DFT results

r²SCAN run on tetragonal (P42/nmc) Hf0.5Zr0.5O2 with Ca on 6.25% of the cation sites and compensating vacancies on 3.12% of the O sites, clamped to the polar phase's (001) plane at +2% biaxial strain, in its own lowest orientation, one quasi-random Hf15Zr15Ca2O62 cell (remark: not checked against measurements; the tetragonal cell is distorted, and is tetragonal only on average) finished: mean electronic dielectric constant = 4.70
r²SCAN run on an extra Cu atom in amorphous InGaZnO4, charge +1, mean over cells' lowest sites (remark: this method missed its lab check; a learned potential made the glass) finished: d_min(Cu–X), X = any neighbouring atom = 1.85 Å
RPBE on rescaled r2SCAN geometries run on W (Im-3m), free-standing 0.67 nm thick (110) film, 3 atomic layers, with 7 O atoms/nm² adsorbed in an ordered layer on the top face, 300 K, current along [001] (remark: not checked against measurements) finished: conductance per unit width in the ballistic limit (Fermi energy shifted by -0.2 eV) = 8.19 G₀/nm, conductance per unit width in the ballistic limit (Fermi energy shifted by -0.1 eV) = 7.66 G₀/nm, conductance per unit width in the ballistic limit (Fermi energy shifted by +0.1 eV) = 7.87 G₀/nm, conductance per unit width in the ballistic limit (Fermi energy shifted by +0.2 eV) = 7.91 G₀/nm
r2SCAN+rVV10 run on Si(100)-(2×1), with one H on each dimer atom, band of the umbrella of CH3 bonded to N (4 modes per cell) at the reacting site after the step Si-H* + HfCp(NMe2)3 → Si-Hf(C5H5)(NMe2)2* + HNMe2, 1.2 nm² cell (remark: the product may have lower forms) finished: intensity-weighted mean harmonic frequency = 1432 1/cm, harmonic frequency with H replaced by D = 1075 1/cm
PBEsol on r2SCAN+rVV10 geometries run on perovskite SrTiO3 with 1 Mg for Ti and 2 La for Sr in 8 formula units, lowest arrangement found, stress-free, space group P1, pseudocubic axes a ≤ b ≤ c (remark: not checked against measurements) finished: average Born effective charge of Ti along the a axis = 6.59 e, average Born effective charge of Ti along the b axis = 6.53 e, mean Born effective charge Z*cc of Ti = 6.55 e, average Born effective charge of Mg along the a axis = 2.57 e, average Born effective charge of Mg along the b axis = 2.59 e, mean Born effective charge Z*cc of Mg = 2.60 e
r²SCAN run on O-site N dopant in amorphous InGaZnO (In/Ga/Zn = 1/1/2), O site with Ga–O = 1.90 Å, Zn–O = 2.08, 2.25 Å and In–O = 2.09 Å before defect formation (remark: a learned potential made the glass; not checked against measurements, and a related check on crystals missed; a single hole may be bound too weakly; one site in one model) finished: (0/1−) charge transition level below the CBM = 1.09 eV, (0/1−) charge transition level above the VBM = 0.24 eV
HSE06+rVV10 on r2SCAN+rVV10 geometries run on lone copper atom on a free-standing one-layer h-BN membrane with a 21.8° pentagon/heptagon tilt grain boundary of the B-B bonded type, landing site when arriving from above, periodic 96-atom sheet (remark: the cell has a second, opposite boundary) finished: highest occupied level relative to vacuum on the atom side = -4.42 eV, bottom empty electronic level, measured from the vacuum level on the side where the atom sits = -2.96 eV
r2SCAN-D4//PBE0-D3(BJ) run on gas-phase reaction In(OtBu)3 → In(OH)(OtBu)2 + Me2C=CH2 (remark: not checked against measurements) finished: single-step barrier height in enthalpy at 298 K = 222.4 kJ/mol